Relaxed structures from a DFT study of interstitial N at the Si core of the Frank partial of vacancy type in SiC (P63mc)

They can include metastable forms and reference structures, such as a clean host or a free molecule. Learned potentials proposed many of the starting structures, and made any amorphous part.

The defect in the perfect supercell (C384NSi384, net moment 1 μB), relaxed in r2SCAN:
769
Lattice="15.992 -20.1532 0 15.992 20.1532 0 0 0 12.3107" pbc="T T T"
C 17.761 -15.754 0.004
C 10.657 -13.224 -0.001
C 21.321 -13.236 0.001
Si 14.212 -12.592 -0.001
Si 19.544 -12.602 0
C 8.885 -10.703 -0.001
C 14.216 -10.699 0
C 19.547 -10.707 0
Si 10.662 -10.077 -0.001
Si 15.994 -10.078 0
Si 21.323 -10.082 0
C 10.666 -8.19 -0.001
C 15.995 -8.19 0
C 21.324 -8.193 0
Si 12.443 -7.559 -0.001
Si 17.772 -7.56 0
Si 23.101 -7.561 0
C 12.447 -5.665 -0.001
C 17.773 -5.666 0
C 23.1 -5.666 0
Si 5.356 -5.058 -0.001
Si 10.672 -5.043 -0.001
Si 15.997 -5.041 0
Si 21.324 -5.042 0
Si 26.653 -5.038 -0.001
C 15.997 -3.153 0
C 21.321 -3.153 0
Si 14.221 -2.521 -0.001
Si 19.545 -2.522 0
Si 24.87 -2.52 -0.001
C 14.219 -0.626 -0.001
C 19.541 -0.627 0
Si 15.994 -0.002 0
Si 21.315 -0.002 -0.001
C 10.668 1.886 -0.001
C 15.992 1.887 0
C 21.316 1.886 0
Si 7.116 2.517 0
Si 12.443 2.518 -0.001
Si 17.767 2.518 0
Si 23.091 2.519 -0.001
C 7.109 4.411 0
C 12.44 4.413 -0.001
C 17.767 4.412 0
C 23.094 4.413 0
Si 5.327 5.026 0.001
Si 10.663 5.037 -0.001
Si 15.991 5.037 -0.001
Si 21.318 5.036 -0.001
Si 26.644 5.042 -0.001
C 10.662 6.925 -0.001
C 15.991 6.925 -0.001
C 21.32 6.923 -0.001
Si 8.885 7.555 0
Si 14.215 7.556 0
Si 19.544 7.553 -0.001
Si 24.873 7.557 -0.001
C 8.886 9.45 0
C 14.215 9.451 0
Si 10.662 10.075 0
Si 15.992 10.072 -0.001
C 10.663 11.964 0
C 15.994 11.96 -0.001
Si 12.44 12.597 0
C 12.44 14.493 0
C 17.778 14.473 0
Si 15.996 15.103 -0.001
C 16.005 16.999 0.016
Si 14.216 17.647 0.004
Si 15.071 -17.601 1.538
C 15.087 -15.718 1.538
Si 13.313 -15.103 1.538
Si 18.649 -15.125 1.538
C 13.32 -13.219 1.538
C 18.655 -13.235 1.538
Si 11.545 -12.591 1.538
Si 16.879 -12.598 1.538
C 11.549 -10.699 1.538
C 16.882 -10.703 1.538
C 22.212 -10.707 1.538
Si 7.998 -10.082 1.538
Si 13.327 -10.077 1.538
Si 18.659 -10.081 1.538
C 8.003 -8.195 1.538
C 13.33 -8.189 1.538
C 18.66 -8.192 1.538
C 23.989 -8.191 1.538
Si 9.78 -7.561 1.538
Si 15.107 -7.559 1.538
Si 20.436 -7.561 1.538
Si 25.766 -7.558 1.538
C 9.787 -5.668 1.538
C 15.109 -5.665 1.538
C 20.436 -5.666 1.538
C 25.765 -5.663 1.538
Si 8.012 -5.048 1.538
Si 13.334 -5.041 1.538
Si 18.66 -5.042 1.538
Si 23.988 -5.041 1.538
C 2.788 -3.279 1.538
C 8.02 -3.159 1.538
C 13.335 -3.153 1.538
C 18.659 -3.153 1.538
C 23.985 -3.152 1.538
C 29.316 -3.139 1.538
Si 6.248 -2.532 1.538
Si 11.56 -2.522 1.538
Si 16.883 -2.521 1.538
Si 22.208 -2.521 1.538
Si 27.533 -2.515 1.538
N 1.502 -1.087 1.539
C 6.257 -0.633 1.538
C 11.559 -0.627 1.538
C 16.88 -0.627 1.538
C 22.201 -0.626 1.538
C 27.503 -0.621 1.538
C 0.363 -0.31 1.538
Si 2.889 -0.086 1.538
Si 8.023 -0.006 1.538
Si 13.333 -0.002 1.538
Si 18.655 -0.003 1.538
Si 23.974 -0.001 1.538
Si 29.266 0.009 1.538
C 2.637 1.807 1.538
C 8.006 1.884 1.538
C 13.33 1.887 1.538
C 18.654 1.886 1.538
C 23.978 1.888 1.538
C 29.295 1.898 1.538
Si 4.437 2.492 1.538
Si 9.78 2.518 1.538
Si 15.105 2.518 1.538
Si 20.43 2.517 1.538
Si 25.753 2.521 1.538
C 4.432 4.392 1.538
C 9.775 4.412 1.538
C 15.104 4.413 1.538
C 20.431 4.412 1.538
C 25.758 4.416 1.538
Si 7.998 5.035 1.538
Si 13.327 5.037 1.538
Si 18.655 5.036 1.538
Si 23.982 5.037 1.538
C 7.997 6.923 1.538
C 13.327 6.925 1.538
C 18.656 6.924 1.538
C 23.985 6.925 1.538
Si 6.219 7.551 1.538
Si 11.55 7.556 1.538
Si 16.88 7.555 1.538
Si 22.209 7.553 1.538
C 16.881 9.449 1.538
C 22.213 9.446 1.538
C 11.55 9.451 1.538
Si 7.997 10.073 1.538
Si 13.327 10.075 1.538
Si 18.66 10.069 1.538
C 13.328 11.964 1.538
C 18.666 11.955 1.538
Si 15.105 12.592 1.538
Si 20.457 12.565 1.538
C 20.482 14.44 1.538
C 15.105 14.486 1.538
Si 18.715 15.036 1.538
Si 13.329 15.12 1.538
Si 17.021 17.447 1.538
C 15.935 -18.182 3.119
Si 17.747 -17.657 3.082
C 17.761 -15.754 3.073
Si 15.983 -15.113 3.081
C 10.657 -13.224 3.078
C 15.99 -13.225 3.079
C 21.321 -13.236 3.075
Si 14.212 -12.592 3.078
Si 19.544 -12.602 3.076
C 8.885 -10.703 3.078
C 14.216 -10.699 3.077
C 19.547 -10.707 3.077
Si 10.662 -10.077 3.078
Si 15.994 -10.078 3.077
Si 21.323 -10.082 3.077
C 10.666 -8.19 3.078
C 15.995 -8.19 3.077
C 21.324 -8.193 3.077
Si 7.118 -7.567 3.079
Si 12.443 -7.559 3.077
Si 17.772 -7.56 3.077
Si 23.101 -7.561 3.077
C 7.129 -5.675 3.08
C 12.447 -5.665 3.078
C 17.773 -5.666 3.077
C 23.1 -5.666 3.077
Si 5.356 -5.058 3.078
Si 10.672 -5.043 3.078
Si 15.997 -5.041 3.077
Si 21.324 -5.042 3.077
Si 26.653 -5.038 3.078
C 5.373 -3.171 3.083
C 10.675 -3.154 3.078
C 15.997 -3.153 3.077
C 21.321 -3.153 3.077
C 26.649 -3.149 3.078
Si 3.601 -2.554 3.082
Si 8.902 -2.525 3.079
Si 14.221 -2.521 3.077
Si 19.545 -2.522 3.077
Si 24.87 -2.52 3.078
C 3.664 -0.65 3.116
C 8.903 -0.629 3.081
C 14.219 -0.626 3.077
C 19.541 -0.627 3.077
C 24.857 -0.625 3.079
C 30.089 -0.612 3.122
Si 5.401 -0.01 3.1
Si 10.675 -0.003 3.079
Si 15.994 -0.002 3.077
Si 21.315 -0.002 3.077
Si 26.627 0.002 3.082
C 5.342 1.879 3.079
C 10.668 1.886 3.078
C 15.992 1.887 3.077
C 21.316 1.886 3.077
C 26.638 1.891 3.08
Si 7.116 2.517 3.076
Si 12.443 2.518 3.078
Si 17.767 2.518 3.077
Si 23.091 2.519 3.077
Si 28.412 2.528 3.083
C 7.109 4.411 3.076
C 12.44 4.413 3.077
C 17.767 4.412 3.077
C 23.094 4.413 3.077
C 28.421 4.423 3.08
Si 5.327 5.026 3.076
Si 10.663 5.037 3.077
Si 15.991 5.037 3.077
Si 21.318 5.036 3.077
Si 26.644 5.042 3.078
C 10.662 6.925 3.077
C 15.991 6.925 3.078
C 21.32 6.923 3.078
Si 8.885 7.555 3.077
Si 14.215 7.556 3.077
Si 19.544 7.553 3.078
Si 24.873 7.557 3.078
C 8.886 9.45 3.077
C 19.547 9.447 3.078
C 14.215 9.451 3.077
Si 10.662 10.075 3.077
Si 15.992 10.072 3.077
Si 21.327 10.066 3.081
C 21.334 11.949 3.083
C 10.663 11.964 3.077
C 15.994 11.96 3.078
Si 12.44 12.597 3.077
Si 17.773 12.583 3.08
C 12.44 14.493 3.077
C 17.778 14.473 3.077
Si 15.996 15.103 3.078
C 16.005 16.999 3.061
Si 14.216 17.647 3.073
Si 31.8 0.112 3.19
Si 15.068 -17.584 4.647
C 15.084 -15.705 4.632
Si 13.31 -15.099 4.621
Si 18.653 -15.124 4.613
C 13.319 -13.215 4.617
C 18.655 -13.233 4.615
Si 11.544 -12.59 4.617
Si 16.88 -12.595 4.616
C 11.549 -10.697 4.616
C 16.882 -10.701 4.616
C 22.212 -10.707 4.615
Si 7.998 -10.081 4.618
Si 13.327 -10.076 4.616
Si 18.659 -10.08 4.616
C 8.003 -8.193 4.619
C 13.33 -8.189 4.616
C 18.66 -8.192 4.616
C 23.989 -8.192 4.616
Si 9.779 -7.56 4.617
Si 15.107 -7.559 4.616
Si 20.436 -7.561 4.616
Si 25.766 -7.559 4.616
C 9.785 -5.667 4.618
C 15.109 -5.665 4.616
C 20.436 -5.666 4.616
C 25.765 -5.664 4.616
Si 8.011 -5.045 4.618
Si 13.334 -5.041 4.617
Si 18.66 -5.042 4.616
Si 23.988 -5.041 4.616
C 8.018 -3.157 4.62
C 13.335 -3.152 4.617
C 18.659 -3.153 4.616
C 23.984 -3.152 4.617
C 2.672 -3.149 4.612
C 29.32 -3.148 4.614
Si 6.245 -2.529 4.622
Si 11.56 -2.522 4.617
Si 16.883 -2.521 4.616
Si 22.207 -2.521 4.616
Si 27.535 -2.518 4.619
C 0.869 -0.606 4.588
C 6.262 -0.633 4.636
C 11.56 -0.627 4.618
C 16.88 -0.627 4.616
C 22.2 -0.627 4.617
C 27.493 -0.622 4.634
Si 2.672 -0.008 4.596
Si 8.024 -0.005 4.626
Si 13.334 -0.002 4.617
Si 18.654 -0.003 4.616
Si 23.973 -0.001 4.618
Si 29.25 0.011 4.65
C 2.661 1.88 4.612
C 8.004 1.885 4.617
C 13.33 1.887 4.617
C 18.654 1.886 4.616
C 23.976 1.888 4.617
C 29.291 1.903 4.63
Si 4.442 2.511 4.614
Si 9.779 2.518 4.617
Si 15.105 2.518 4.616
Si 20.429 2.518 4.616
Si 25.751 2.522 4.618
C 4.439 4.405 4.616
C 9.775 4.412 4.616
C 15.104 4.413 4.616
C 20.43 4.412 4.616
C 25.757 4.416 4.617
Si 7.997 5.035 4.616
Si 13.327 5.037 4.616
Si 18.655 5.036 4.616
Si 23.981 5.038 4.616
C 7.996 6.923 4.616
C 13.327 6.926 4.616
C 18.655 6.924 4.617
C 23.985 6.925 4.617
Si 6.218 7.551 4.615
Si 11.55 7.557 4.616
Si 16.879 7.556 4.616
Si 22.209 7.554 4.617
C 22.213 9.446 4.619
C 11.55 9.451 4.616
C 16.881 9.45 4.617
Si 7.997 10.073 4.616
Si 13.327 10.076 4.616
Si 18.659 10.071 4.617
C 13.328 11.965 4.616
C 18.662 11.958 4.618
Si 15.106 12.594 4.617
Si 20.44 12.589 4.616
C 15.106 14.489 4.617
C 20.442 14.485 4.614
Si 13.328 15.117 4.616
Si 18.663 15.11 4.613
Si 16.884 17.646 4.593
C 15.996 17.013 6.146
C 15.979 -18.255 6.158
Si 17.762 -17.636 6.154
C 17.762 -15.741 6.154
Si 15.986 -15.102 6.161
C 10.656 -13.223 6.155
C 15.992 -13.218 6.158
C 21.322 -13.233 6.154
Si 14.213 -12.59 6.156
Si 19.545 -12.601 6.154
C 8.885 -10.702 6.156
C 14.216 -10.697 6.155
C 19.546 -10.706 6.154
Si 10.662 -10.076 6.156
Si 15.994 -10.076 6.155
Si 21.323 -10.082 6.154
C 10.666 -8.189 6.156
C 15.995 -8.189 6.155
C 21.324 -8.193 6.155
Si 7.112 -7.56 6.155
Si 12.443 -7.558 6.155
Si 17.773 -7.56 6.155
Si 23.101 -7.561 6.155
C 7.115 -5.666 6.155
C 12.447 -5.664 6.156
C 17.773 -5.665 6.155
C 23.1 -5.666 6.155
Si 5.338 -5.042 6.154
Si 10.671 -5.041 6.156
Si 15.997 -5.041 6.155
Si 21.324 -5.042 6.155
Si 26.653 -5.04 6.156
C 5.339 -3.153 6.154
C 10.675 -3.153 6.157
C 15.997 -3.153 6.155
C 21.321 -3.154 6.155
C 26.649 -3.152 6.156
Si 3.559 -2.521 6.153
Si 8.9 -2.523 6.158
Si 14.222 -2.521 6.155
Si 19.545 -2.522 6.155
Si 24.87 -2.521 6.156
C 3.551 -0.627 6.15
C 8.904 -0.628 6.162
C 14.221 -0.626 6.155
C 19.54 -0.627 6.154
C 24.853 -0.625 6.161
C 30.192 -0.617 6.157
Si 5.337 -0.007 6.154
Si 10.675 -0.003 6.158
Si 15.995 -0.002 6.155
Si 21.313 -0.003 6.155
Si 26.621 0.002 6.165
Si 31.974 0.008 6.155
C 5.331 1.882 6.154
C 10.667 1.886 6.156
C 15.992 1.887 6.155
C 21.314 1.886 6.155
C 26.633 1.892 6.16
Si 7.11 2.514 6.154
Si 12.442 2.518 6.155
Si 17.767 2.518 6.155
Si 23.088 2.519 6.155
Si 28.406 2.531 6.162
C 7.107 4.409 6.154
C 12.439 4.413 6.155
C 17.767 4.412 6.155
C 23.092 4.414 6.155
C 28.416 4.424 6.159
Si 5.329 5.032 6.154
Si 10.662 5.036 6.155
Si 15.991 5.037 6.155
Si 21.317 5.036 6.155
Si 26.641 5.043 6.156
C 10.662 6.925 6.155
C 15.991 6.926 6.155
C 21.319 6.924 6.155
Si 8.884 7.555 6.155
Si 14.215 7.557 6.155
Si 19.544 7.555 6.155
Si 24.872 7.558 6.156
C 8.885 9.45 6.155
C 19.547 9.449 6.156
C 14.216 9.452 6.155
Si 10.662 10.075 6.155
Si 15.993 10.076 6.155
Si 21.324 10.073 6.155
C 10.663 11.964 6.155
C 15.995 11.965 6.155
C 21.327 11.962 6.156
Si 12.44 12.597 6.155
Si 17.772 12.595 6.155
C 12.439 14.492 6.155
C 17.773 14.491 6.154
Si 15.996 15.121 6.153
Si 14.213 17.638 6.153
Si 15.091 -17.625 7.694
C 15.094 -15.731 7.694
Si 13.317 -15.107 7.694
Si 18.654 -15.119 7.694
C 13.323 -13.22 7.694
C 18.656 -13.23 7.694
Si 11.546 -12.592 7.694
Si 16.882 -12.589 7.694
C 11.551 -10.699 7.694
C 16.883 -10.698 7.694
C 22.212 -10.706 7.694
Si 7.997 -10.078 7.694
Si 13.328 -10.075 7.694
Si 18.66 -10.079 7.694
C 8 -8.19 7.694
C 13.331 -8.188 7.694
C 18.661 -8.191 7.694
C 23.989 -8.192 7.694
Si 9.777 -7.558 7.694
Si 15.108 -7.558 7.694
Si 20.437 -7.561 7.694
Si 25.766 -7.559 7.694
C 9.78 -5.664 7.694
C 15.11 -5.664 7.694
C 20.437 -5.666 7.694
C 25.765 -5.665 7.694
Si 8.004 -5.041 7.694
Si 13.335 -5.041 7.694
Si 18.66 -5.042 7.694
Si 23.987 -5.042 7.694
C 8.005 -3.153 7.694
C 13.336 -3.152 7.694
C 18.659 -3.153 7.694
C 23.983 -3.154 7.694
C 2.669 -3.149 7.694
C 29.318 -3.147 7.694
Si 6.227 -2.523 7.694
Si 11.562 -2.521 7.694
Si 16.883 -2.521 7.694
Si 22.206 -2.522 7.694
Si 27.538 -2.518 7.694
C 0.883 -0.619 7.694
C 6.224 -0.629 7.694
C 11.564 -0.626 7.694
C 16.88 -0.627 7.694
C 22.195 -0.627 7.694
C 27.526 -0.621 7.694
Si 2.666 -0.002 7.694
Si 8.005 -0.005 7.694
Si 13.336 -0.002 7.694
Si 18.654 -0.003 7.694
Si 23.965 -0.001 7.694
Si 29.304 0.006 7.694
C 2.661 1.887 7.694
C 7.999 1.884 7.694
C 13.331 1.887 7.694
C 18.654 1.886 7.694
C 23.972 1.888 7.694
C 29.303 1.897 7.694
Si 4.441 2.514 7.694
Si 9.776 2.517 7.694
Si 15.105 2.519 7.694
Si 20.428 2.518 7.694
Si 25.745 2.525 7.694
C 4.44 4.409 7.694
C 9.774 4.412 7.694
C 15.104 4.413 7.694
C 20.43 4.412 7.694
C 25.753 4.418 7.694
Si 7.996 5.034 7.694
Si 13.327 5.037 7.694
Si 18.654 5.036 7.694
Si 23.978 5.039 7.694
C 7.996 6.923 7.694
C 13.327 6.926 7.694
C 18.655 6.925 7.694
C 23.983 6.927 7.694
Si 6.218 7.552 7.694
Si 11.55 7.557 7.694
Si 16.879 7.557 7.694
Si 22.208 7.556 7.694
C 11.551 9.452 7.694
C 16.881 9.452 7.694
C 22.212 9.45 7.694
Si 7.996 10.073 7.694
Si 13.328 10.077 7.694
Si 18.658 10.075 7.694
C 13.329 11.966 7.694
C 18.66 11.964 7.694
Si 15.107 12.599 7.694
Si 20.438 12.594 7.694
C 15.108 14.497 7.694
C 20.439 14.489 7.694
Si 13.328 15.117 7.694
Si 18.662 15.114 7.694
Si 16.881 17.637 7.694
C 15.979 -18.255 9.23
Si 17.762 -17.636 9.233
C 17.762 -15.741 9.234
Si 15.986 -15.102 9.227
C 10.656 -13.223 9.232
C 15.992 -13.218 9.23
C 21.322 -13.233 9.233
Si 14.213 -12.59 9.232
Si 19.545 -12.601 9.233
C 8.885 -10.702 9.232
C 14.216 -10.697 9.232
C 19.546 -10.706 9.233
Si 10.662 -10.076 9.232
Si 15.994 -10.076 9.233
Si 21.323 -10.082 9.233
C 10.666 -8.189 9.231
C 15.995 -8.189 9.233
C 21.324 -8.193 9.233
Si 7.112 -7.56 9.232
Si 12.443 -7.558 9.232
Si 17.773 -7.56 9.233
Si 23.101 -7.561 9.233
C 7.115 -5.666 9.232
C 12.447 -5.664 9.232
C 17.773 -5.665 9.233
C 23.1 -5.666 9.233
Si 5.338 -5.042 9.233
Si 10.671 -5.041 9.232
Si 15.997 -5.041 9.233
Si 21.324 -5.042 9.233
Si 26.653 -5.04 9.232
C 5.339 -3.153 9.233
C 10.674 -3.153 9.231
C 15.997 -3.153 9.233
C 21.321 -3.154 9.233
C 26.649 -3.152 9.231
Si 3.559 -2.521 9.234
Si 8.9 -2.523 9.23
Si 14.222 -2.521 9.233
Si 19.545 -2.522 9.233
Si 24.87 -2.521 9.231
C 3.551 -0.627 9.237
C 8.904 -0.628 9.226
C 14.221 -0.626 9.233
C 19.54 -0.627 9.233
C 24.853 -0.625 9.227
C 30.192 -0.617 9.231
Si 5.337 -0.007 9.233
Si 10.675 -0.003 9.229
Si 15.995 -0.002 9.233
Si 21.313 -0.003 9.233
Si 26.621 0.002 9.222
Si 31.974 0.008 9.232
C 5.331 1.882 9.233
C 10.667 1.886 9.232
C 15.992 1.887 9.233
C 21.314 1.886 9.233
C 26.633 1.892 9.228
Si 7.11 2.514 9.233
Si 12.442 2.518 9.232
Si 17.767 2.518 9.233
Si 23.088 2.519 9.233
Si 28.406 2.531 9.225
C 7.107 4.409 9.233
C 12.439 4.413 9.232
C 17.767 4.412 9.233
C 23.092 4.414 9.233
C 28.416 4.424 9.229
Si 5.329 5.032 9.233
Si 10.662 5.036 9.232
Si 15.991 5.037 9.232
Si 21.317 5.036 9.232
Si 26.641 5.043 9.231
C 10.662 6.925 9.232
C 15.991 6.926 9.232
C 21.319 6.924 9.232
Si 8.884 7.555 9.232
Si 14.215 7.557 9.232
Si 19.544 7.555 9.232
Si 24.872 7.558 9.232
C 8.885 9.45 9.233
C 19.547 9.449 9.232
C 14.216 9.452 9.233
Si 10.662 10.075 9.233
Si 15.993 10.076 9.232
Si 21.324 10.073 9.232
C 10.663 11.964 9.233
C 15.995 11.965 9.232
C 21.327 11.962 9.232
Si 12.44 12.597 9.233
Si 17.772 12.595 9.233
C 12.439 14.492 9.233
C 17.773 14.491 9.233
Si 15.996 15.121 9.235
C 15.996 17.013 9.241
Si 14.213 17.638 9.235
Si 15.068 -17.584 10.74
Si 29.25 0.011 10.738
C 15.084 -15.705 10.756
Si 13.31 -15.099 10.766
Si 18.653 -15.124 10.775
C 13.319 -13.215 10.77
C 18.655 -13.233 10.773
Si 11.544 -12.59 10.771
Si 16.88 -12.595 10.771
C 11.549 -10.697 10.771
C 16.882 -10.701 10.772
C 22.212 -10.707 10.772
Si 7.998 -10.081 10.77
Si 13.327 -10.076 10.771
Si 18.659 -10.08 10.772
C 8.003 -8.193 10.769
C 13.33 -8.189 10.771
C 18.66 -8.192 10.772
C 23.989 -8.192 10.771
Si 9.779 -7.56 10.77
Si 15.107 -7.559 10.771
Si 20.436 -7.561 10.772
Si 25.766 -7.559 10.771
C 9.785 -5.667 10.77
C 15.109 -5.665 10.771
C 20.436 -5.666 10.772
C 25.765 -5.664 10.771
Si 8.011 -5.045 10.769
Si 13.334 -5.041 10.771
Si 18.66 -5.042 10.772
Si 23.988 -5.041 10.771
C 8.018 -3.157 10.767
C 13.335 -3.152 10.771
C 18.659 -3.153 10.772
C 23.984 -3.152 10.771
C 2.672 -3.149 10.776
C 29.32 -3.148 10.774
Si 6.245 -2.529 10.766
Si 11.56 -2.522 10.77
Si 16.883 -2.521 10.772
Si 22.207 -2.521 10.771
Si 27.535 -2.518 10.769
C 0.869 -0.606 10.8
C 6.262 -0.633 10.752
C 11.56 -0.627 10.77
C 16.88 -0.627 10.772
C 22.2 -0.627 10.771
C 27.493 -0.622 10.753
Si 2.672 -0.008 10.791
Si 8.024 -0.005 10.762
Si 13.334 -0.002 10.771
Si 18.654 -0.003 10.772
Si 23.973 -0.001 10.769
C 2.661 1.88 10.775
C 8.004 1.885 10.77
C 13.33 1.887 10.771
C 18.654 1.886 10.772
C 23.976 1.888 10.771
C 29.291 1.903 10.758
Si 4.442 2.511 10.773
Si 9.779 2.518 10.771
Si 15.105 2.518 10.771
Si 20.429 2.518 10.772
Si 25.751 2.522 10.769
C 4.439 4.405 10.772
C 9.775 4.412 10.771
C 15.104 4.413 10.771
C 20.43 4.412 10.772
C 25.757 4.416 10.771
Si 7.997 5.035 10.771
Si 13.327 5.037 10.771
Si 18.655 5.036 10.771
Si 23.981 5.038 10.771
C 7.996 6.923 10.772
C 13.327 6.926 10.771
C 18.655 6.924 10.771
C 23.985 6.925 10.771
Si 6.218 7.551 10.773
Si 11.55 7.557 10.771
Si 16.879 7.556 10.771
Si 22.209 7.554 10.77
C 22.213 9.446 10.768
C 11.55 9.451 10.771
C 16.881 9.45 10.771
Si 7.997 10.073 10.772
Si 13.327 10.076 10.772
Si 18.659 10.071 10.77
C 13.328 11.965 10.772
C 18.662 11.958 10.769
Si 15.106 12.594 10.771
Si 20.44 12.589 10.772
C 15.106 14.489 10.771
C 20.442 14.485 10.773
Si 13.328 15.117 10.771
Si 18.663 15.11 10.774
Si 16.884 17.646 10.794
Si 31.8 0.112 12.197
C 15.935 -18.182 12.269
Si 17.747 -17.657 12.306
Si 15.983 -15.113 12.307
C 15.99 -13.225 12.309
Si 7.118 -7.567 12.309
C 7.129 -5.675 12.308
C 5.373 -3.171 12.305
C 10.675 -3.154 12.309
C 26.649 -3.149 12.309
Si 3.601 -2.554 12.305
Si 8.902 -2.525 12.308
C 3.664 -0.65 12.271
C 8.903 -0.629 12.307
C 24.857 -0.625 12.308
C 30.089 -0.612 12.265
Si 5.401 -0.01 12.287
Si 10.675 -0.003 12.309
Si 26.627 0.002 12.305
C 5.342 1.879 12.309
C 26.638 1.891 12.308
Si 28.412 2.528 12.305
C 28.421 4.423 12.308
C 19.547 9.447 12.309
Si 21.327 10.066 12.307
C 21.334 11.949 12.304
Si 17.773 12.583 12.308
